rock salt MgO, platinum-for-magnesium substitution (PtMg), charge 0, spin 1, about Oh symmetry, nucleus: Mg with 6 O at 2.10 to 2.12 Å, 2.99 Å from the atom with the most spin, mean of 12 alike by HSE06 (remark: the isotropic part lacks core polarization) -> ²⁵Mg HFC principal component A_ii (smallest in magnitude) 0.14 MHz, ²⁵Mg A-tensor eigenvalue ranked second by absolute value 0.48 MHz, principal value of A(²⁵Mg) with the greatest magnitude 0.53 MHz
gaseous SiFCl2I, name: dichlorofluoroiodosilane by G0W0@ωB97X-D3(BJ)//ωB97X-D3(BJ) (remark: not checked against measurements) -> ionisation energy of occupied level 11, counted from the highest, degenerate levels grouped 22.1 eV, ionisation energy of occupied level 12, counted from the highest, degenerate levels grouped 25.9 eV, ionisation energy of occupied level 13, counted from the highest, degenerate levels grouped 26.6 eV, ionisation energy of occupied level 14, counted from the highest, degenerate levels grouped 38.0 eV
F diffusion into the Al-terminated θ-CuAl2(001) surface, fluorine coverage 1.4 nm⁻², from the most favorable site on the surface to the most favorable one at most 2.15 Å beneath it by RPBE + harmonic transition-state theory on rescaled rev-vdW-DF2 geometries and vibrations (remark: not checked against measurements; not fully relaxed) -> lg(k/s⁻¹) at 200 °C -13.0, lg(k/s⁻¹) at 300 °C -8.6, lg(k/s⁻¹) at 400 °C -5.4
amorphous WO3, reaction W-O + HBr → W-Br + H-O of one molecule with one W-O bond, at one 1.7 Å bond picked for a low transition state, with the attacked W bonded to 5 O, and the leaving O to 1 W by PBE0-D3(BJ) on r2SCAN+rVV10 geometries (remark: not checked against measurements; a learned potential made the glass; its cells are open ones, with large voids; the search is unsure in glasses with a metal) -> ΔE(free molecule + empty glass → pre-reaction complex) -0.44 eV
wurtzite AlN (P63mc), Hf on Al's site next to Si on Al's site, in its lowest form at each charge by HSE06 (remark: not checked against measurements) -> lowest principal value of the defect elastic dipole, q = +1, Fermi energy at the valence-band maximum (expansion positive) 3.2 eV, second-largest principal value of the elastic dipole tensor P_ij at q = +1 with the Fermi level at the valence band edge (positive sign for expansion) 8.2 eV, highest elastic dipole principal value for the defect with charge +1, Fermi level at the top of the valence band (expansion positive) 9.7 eV
m-ZrO2, oxygen monovacancy paired with a chlorine-for-oxygen substitution (VO–ClO), charge 0, spin 1/2, on the O site with 3 Zr at a mean 2.09 Å and the O site with 3 Zr at a mean 2.09 Å, about C1 symmetry, nucleus: O with 4 Zr at 2.14 to 2.27 Å, 3.78 Å from the atom with the most spin by HSE06 -> ¹⁷O isotropic hyperfine coupling constant -1.55 MHz, anisotropic part b of the ¹⁷O hyperfine interaction (A∥ = a_iso + 2b) -2.42 MHz, nuclear quadrupole coupling constant of ¹⁷O -0.55 MHz, EFG asymmetry parameter η 0.33, integrated spin magnetization in the atom's Voronoi volume 0.030 electrons, PAW-sphere p spin population of the atom 0.008 electrons
amorphous ternary oxide containing gallium and zinc in a mole ratio of 1 to 5, O atom (bonded to 2 Ga and 1 Zn; 3.86 Å from the defect) at interstitial H (charge -1; as a hydroxyl; nearest metals Zn at 2.5 Å, Zn at 2.5 Å, Zn at 3.3 Å, Zn at 3.4 Å and Zn at 3.6 Å) by r²SCAN (remark: such values missed their lab check; a learned potential made the glass; it may ionize in a larger cell; metals trap two of the electrons, and in HSE06 such forms are almost never as stable as charge +1) -> C_Q(¹⁷O) 4.31 MHz, EFG asymmetry parameter η 0.88
bare RuO2(110), ordered monolayer of the carboxylic acid C7H6O2 (R-COOH → RCOO* + H*, R = phenyl, H* on a surface anion), 5.1 molecules per nm², 2 per cell by optB88-vdW on rev-vdW-DF2 geometries (remark: not checked against measurements; r2SCAN+rVV10's magnetism here may be an artefact; noisy by about 0.05 eV) -> work function of the bare surface 5.75 eV
ferroelectric orthorhombic HfO2, zirconium-for-hafnium substitution paired with a silicon-for-hafnium substitution (ZrHf–SiHf), charge -1, spin 1/2, about C1 symmetry, nucleus: O with 1 Si at 1.69 Å, 1 Hf at 2.08 Å and 1 Zr at 2.26 Å, 1.69 Å from the atom with the most spin by HSE06 (remark: the electron may be partly the host's own) -> ¹⁷O principal hyperfine coupling constant (smallest in magnitude) -28.9 MHz, ¹⁷O A-tensor eigenvalue of intermediate magnitude -29.2 MHz, oxygen-17 hyperfine interaction tensor eigenvalue farthest from zero -47.8 MHz, core correction A_1c to the ¹⁷O Fermi-contact hyperfine coupling 4.19 MHz
reaction Ir(EtCp)(cod)* + O* → Ir(cyclo[C(CHCH3)CHCHCHCH])(cod)* + OH* on Ir(211), cod: 1,5-cyclooctadiene by rev-vdW-DF2 (remark: a lower path, on which other bonds change too, may exist; the barrier may be far too high, as the path may not begin at the reactant's lowest pose) -> breaking C-H bond distance at the TS 1.43 angstrom, length of the forming H-O bond in the transition state 1.23 angstrom, imaginary frequency of the transition state (magnitude, rigid slab) 1567 cm^-1, net QTAIM charge on the adsorbate in the transition state -0.72 e, ZPE(TS) − ZPE(reactant state) -0.15 eV
amorphous ternary oxide containing indium and gallium in a mole ratio of 1 to 2, O atom (bonded to 1 In and 2 Ga; 3.21 Å from the defect) at an O vacancy (charge +2; the missing O was bonded to 2 Ga; nearest metals Ga at 2.2 Å, Ga at 2.7 Å, Ga at 2.9 Å, In at 3.4 Å and In at 3.5 Å) by r²SCAN (remark: such values missed their lab check; a learned potential made the glass) -> C_Q(¹⁷O) 5.59 MHz, EFG asymmetry parameter η 0.22
gaseous HfCl(NH3), name: amminechlorohafnium by binary-encounter-Bethe (BEB) theory on G0W0 levels//ωB97X-D3(BJ) (remark: not checked against measurements) -> electron-impact total ionization cross section (TICS) at 50 eV 14.6 Å², electron-impact total ionization cross section (TICS) at 70 eV 14.4 Å², electron-impact total ionization cross section (TICS) at 100 eV 13.3 Å², electron-impact total ionization cross section (TICS) at 200 eV 9.93 Å², electron-impact total ionization cross section (TICS) at 500 eV 5.59 Å², electron-impact total ionization cross section (TICS) at 1000 eV 3.33 Å²
sapphire (Al2O3), oxygen monovacancy paired with a carbon-for-oxygen substitution (VO–CO), C1 geometry, q = -1 by RPBE at r2SCAN's lattice -> average C–Al bond length over 4 bonds to the defect C 1.878 angstrom
the aqueous cleavage of the Zr-O bond of Zr(OSiH3)2(OH)-OSiH3 (a cluster model of a silicate of Zr) by H2O2 (keeping its O-O bond), 3 further explicit waters, etchant at 1 mol/L, a path on which the metal first binds the new group by r2SCAN-D4/SMD//B3LYP-D4 (remark: this method missed its lab check; includes the metal's uptake of water; the metal may hold too few waters; forms with a further bridge, which can be much lower, were left out) -> ΔG(separated reactants → Int3, 25 °C) with the bond unbroken and a new metal-bound group other than H₂O -27.5 kJ/mol, ΔG(TS4) vs. separated reactants (Zr–O cleavage, 25 °C) -3.3 kJ/mol, product-complex free energy at 25 °C, referenced to the free reactants -22.7 kJ/mol
a-In–Ga–Zn–O with cation ratio In:Ga:Zn = 4:1:1, Zn atom (bonded to 5 O at 1.99 to 2.23 Å), defect-free, melt-quenched sample 5 by HSE06 on r2SCAN geometries (remark: such values missed their lab check; a learned potential made the glass; the sign means little, as η is near 1) -> electric quadrupole interaction constant C_Q(⁶⁷Zn) 8.9 MHz
cubic Y2O3, zirconium-for-yttrium substitution paired with a silicon-for-yttrium substitution (ZrY–SiY), charge +1, spin 1/2, on the Y site with 6 O at a mean 2.28 Å and the Y site with 6 O at a mean 2.28 Å, about C1 symmetry, nucleus: O with 1 Si at 1.66 Å, 2 Y at 2.49 to 2.66 Å and 1 Zr at 2.76 Å, 2.76 Å from the atom with the most spin by r2SCAN on HSE06 geometries (remark: this charge is never the stable one) -> nuclear quadrupole coupling constant of ¹⁷O -3.89 MHz, integrated spin magnetization in the atom's Voronoi volume 0.057 electrons
amorphous ternary oxide containing indium and gallium in a mole ratio of 1 to 5, H atom (of a hydroxyl; nearest O at 1.040 and 1.42 Å; its O has Ga at 1.87 Å (which has 5 O), In at 2.19 Å (6 O)) at interstitial H (charge +1; as a hydroxyl; nearest metals Ga at 2.3 Å, Ga at 2.5 Å, In at 2.5 Å, Ga at 2.6 Å and Ga at 3.0 Å) by LAK on r2SCAN geometries (remark: such values missed their lab check, which had only other elements; a learned potential made the glass) -> C_Q (e²qQ/h) of ²H 0.111 MHz, EFG asymmetry parameter η 0.10
amorphous ternary oxide containing indium and zinc in a mole ratio of 1 to 5, O atom (neighbours Zn at 1.96 Å (which has 4 O), Zn at 1.98 Å (4 O), Zn at 2.06 Å (5 O), In at 2.23 Å (6 O)), no defects, quench #3, broadening = 1 eV, energy calibrated to expt. ZnO peak by r2SCAN with a full core hole (remark: such values missed their lab check; a learned potential made the glass) -> O K-edge absorption threshold (taken at a cross-section of 0.25 Mb) 531.86 eV, intensity-weighted mean energy of the O K-edge absorption (528–548 eV) 538.29 eV, O K-edge XANES peak energy (peak 1 of 2) 534.3 eV, O K-edge NEXAFS peak energy (2nd peak out of 2) 536.6 eV
N(CH3)2_ad on the CoAl(110) facet terminated by both Al and Co in the presence of 14.3 preadsorbed aluminum atoms per nm², 0.91 nm² surface supercell by rev-vdW-DF2 -> Bader charge on the adsorbate (net) -0.87 e, adsorption-induced work function change -0.57 eV, maximum harmonic vibrational wavenumber of the adsorbate 2989 cm^-1
amorphous ternary oxide containing indium and zinc in a mole ratio of 1 to 2, Zn atom (bonded to 5 O; to 4 O without the defect; 3.41 Å from the defect) at an O vacancy holding one H (charge +1; as H on metal; the missing O was bonded to 2 In and 2 Zn; nearest metals Zn at 1.9 Å, In at 2.1 Å, In at 2.2 Å, Zn at 2.7 Å and Zn at 3.4 Å) by LAK on r2SCAN geometries (remark: such values missed their lab check; a learned potential made the glass; includes a lasting rearrangement of the glass) -> electric quadrupole interaction constant C_Q(⁶⁷Zn) 32.2 MHz
zinc-blende GaAs (F-43m), Cr on Ga's site, charge 0, spin 3/2, about C3v symmetry, nucleus: As with 4 Ga at 2.45 Å, 6.14 Å from the atom with the most spin, mean of 3 alike by r2SCAN on HSE06 geometries -> eQV_zz/h at the ⁷⁵As nucleus -3.32 MHz, integrated spin magnetization in the atom's Voronoi volume 0.003 electrons
near-interfacial indium vacancy in the Al2O3/In0.5Ga0.5As(110) system, distance 7.0 Å into In0.5Ga0.5As from interface 2, (110) lower face of In0.5Ga0.5As meeting Al2O3, site coordinated by 4 As by HISS (remark: one site in one model; shallow levels aren't counted; the defect moves or rebonds away from this site) -> equilibrium charge state with E_F = E_VBM of In0.5Ga0.5As 3 e, q(E_F = E_CBM), In0.5Ga0.5As -3 e
regular Si atom (as a self-trapping site) near the interface of HfO2/SiO2 on Si(001) (model 2), 1.9 Å into the amorphous SiO2 from interface 1, the upper (001) face of Si against SiO2, at a site bonded to 4 O, Fermi level at the VBM of Si by r²SCAN (remark: one site in one model; not checked against measurements) -> relative formation energy at q = 0, referenced to the neutral site as built 0.00 eV
a-In–Ga–Zn–O with cation ratio In:Ga:Zn = 1:1:2, O atom (bonded to 1 In, 1 Ga and 1 Zn; 3.56 Å from the defect) at two interstitial H from a split H2 (charge 0; as one H on metal and a hydroxyl; the metals nearest to either H are Zn at 1.6 Å, Zn at 2.5 Å, In at 2.6 Å, In at 2.6 Å and In at 2.8 Å) by r²SCAN (remark: such values missed their lab check; a learned potential made the glass) -> C_Q(¹⁷O) 5.24 MHz, EFG asymmetry parameter η 0.32
RuCl4 adsorbed on Ru(0001) precovered with 11.8 H per nm², 1.02 nm² cell by rev-vdW-DF2 -> shortest ruthenium-ruthenium bond from adsorbate to surface 2.34 angstrom, shortest adsorbate-to-substrate Cl–Ru bond distance 2.58 angstrom, largest Ru-Cl bond length inside the adsorbate 2.37 angstrom
4H-SiC (P63mc), B on Si's site next to Mg on Si's site, 4H polytype, charge -2, C1 symmetry, local vibrational mode: the highest of 3, mostly of atoms other than the defect's B, in a phonon gap by r²SCAN (remark: its lab check passed, but had no case like this) -> harmonic vibrational frequency shift on substituting ¹⁰B for the defect's ¹¹B 2.4 cm^-1
gaseous Co(CO)(NO)(thf), name: carbonyl(nitrosyl)(tetrahydrofuran)cobalt by G0W0@ωB97X-D3(BJ)//ωB97X-D3(BJ) (remark: not checked against measurements; spin-contaminated) -> ionisation energy of occupied level 13, counted from the highest, degenerate levels grouped 13.4 eV, ionisation energy of occupied level 14, counted from the highest, degenerate levels grouped 13.5 eV, ionisation energy of occupied level 15, counted from the highest, degenerate levels grouped 13.6 eV, ionisation energy of occupied level 16, counted from the highest, degenerate levels grouped 13.9 eV, ionisation energy of occupied level 17, counted from the highest, degenerate levels grouped 14.1 eV, ionisation energy of occupied level 18, counted from the highest, degenerate levels grouped 14.6 eV
a Si dangling bond (backed by two N and one O) near the interface of Si4O5N2 on Si(001), 4.1 Å into the amorphous Si4O5N2 from interface 1, total charge 0, reaction: Si-H + HCl → Si-Cl + H2 by r2SCAN + harmonic transition-state theory (remark: one path at one site in one model; only H's modes are counted; no tunnelling; not checked against measurements) -> forward H/D kinetic isotope effect at 125 °C 2.1, forward H/D kinetic isotope effect at 400 °C 1.8, k_r,H/k_r,D at 125 °C 1.6, k_r,H/k_r,D at 400 °C 1.8
reaction MoCp2Cl2* → Mo(cyclo[CCHCHCHCH])CpCl2* + H* on Mo(110) precovered with 14.3 Zn per nm², 1.75 nm² surface supercell by r2SCAN+rVV10//rev-vdW-DF2 (remark: the same calculation in rev-vdW-DF2 missed its lab check on clean surfaces' barriers; the barrier may be too high, as the path starts above the reactants' lowest state; it binds differently on the clean surface) -> change in apparent activation energy relative to the clean surface, both measured from the gas phase 2.45 eV
first intermediate in the aqueous cleavage of the Si-Si bond of SiH(SiH3)(OH)-SiH3 (a cluster model of silicon) by HF with H3O⁺, 3 further explicit waters, etchant at 1 mol/L, its parts already together, associative path; at this point: adduct by ωB97M-V/SMD//B3LYP-D4 -> Wiberg bond index (WBI) for the Si-Si bond to the departing group 0.95, charge of the central Si in Knizia's intrinsic atomic orbital scheme 0.76 e, net atomic charge of the leaving Si from IAO population analysis 0.34 e, bond order (Wiberg) of the new Si–F linkage 0.30
wurtzite GaN, calcium-for-gallium substitution paired with a boron-for-gallium substitution (CaGa–BGa), M_tot = 1 μ_B at q = 0, M_tot = 0 μ_B at q = -1 by HSE06 (remark: such barriers missed their lab check, and real ones can be far lower) -> classical electron trapping barrier from configuration-coordinate potential energy curves, defect charge 0 before capture 0.75 eV, nonradiative electron capture barrier in the Marcus approximation, charge state 0 before capture 0.70 eV, E_b (Marcus), hole capture, q = -1 0.03 eV
interstitial H near the interface between nitrided SiO2 and the (11-20) face of 4H-SiC, depth of 4.9 Å in amorphous SiO2 from interface 2, 1 O neighbor(s) in charge state +1, 1 Si neighbor(s) in charge state -1 by HSE06 (remark: one site in one model) -> total spin moment in charge state +1 0.00 μ_B, nearest-neighbour distance of the H atom (H–O), q = +1 1.001 angstrom, q_IAO(H), charge state +1 0.42 e